Calculated properties

ordered NaAgTe<sub>0.5</sub>Se<sub>0.5</sub> in P4mm, 1 + 1 superlattice
functional: DFT-PBE
formation energy per atom: -0.57 eV per atom